DFT results

kesterite copper zinc germanium sulfide (I-4) by AM05 -> harmonic mean of the directional hole effective masses 0.360 m_0
Sr2Lu2O5 (P4/mmm) by r2SCAN (remark: doubtful) -> harmonic mean of the directional hole effective masses 1.605 m_0
Zn2HgS2Te (Cm) by TASK -> harmonic mean of the directional hole effective masses 0.307 m_0
C18H8S4 (P2_1/c) by revTPSS -> harmonic mean of the directional hole effective masses 1.537 m_0
YAgSSe (P21) by AM05 -> harmonic mean of the directional hole effective masses 0.502 m_0
As4Se2S3 (C2/c), uniaxial [100] strain of -1.2% by rev-vdW-DF2 -> harmonic mean of the directional hole effective masses 0.338 m_0, median of the optical transition energies 3.048 eV, energy relative to the unstrained structure 0.752 meV per atom, uniaxial stress σ (positive in tension) -0.764 GPa
LiAlSe2 (lithium aluminum selenide) (I-42d), uniaxial [100] strain of -1.6% by r2SCAN -> harmonic mean of the directional hole effective masses 0.614 m_0, energy relative to the unstrained structure 0.514 meV per atom, uniaxial stress σ (positive in tension) -0.492 GPa
PAt3 (R-3), +1.5% biaxial strain in the (0001) plane by TASK -> harmonic mean of the directional hole effective masses 1.001 m_0
LiLa2AuO2S2 (P-4m2) by PBEsol -> harmonic mean of the directional hole effective masses 0.580 m_0, GH 37.13 GPa, Hill-averaged Young's modulus 96.84 GPa, C11 161.3 GPa, C12 50.77 GPa
C10H10Cl4N2Pt (C2/m) by r2SCAN+D3(BJ) (remark: doubtful) -> harmonic mean of the directional hole effective masses 5.084 m_0
LaAlF6 (Fm-3m), uniaxial [110] strain of -2% by HSE06 (remark: doubtful) -> harmonic mean of the directional hole effective masses 5.833 m_0
ZnCdSe4 (P2_1/c) by SCAN+rVV10 -> harmonic mean of the directional hole effective masses 0.393 m_0